Task: estimate the PBEsol result for ordered AlP0.5As0.5 (P-4m2, no. 115) (on the lattice of Ga2PAs).
Answer: frequency of the lowest Γ-point optical mode (negative values denote imaginary frequencies) 110.6 cm⁻¹, average ε_∞ 8.865 and zero-frequency electronic refractive index (directional average) 2.977

Task: estimate the r2SCAN result for Cd1 Mn1 Se2 (Cm, no. 8).
Answer: magnetization M 0.00 μ_B/atom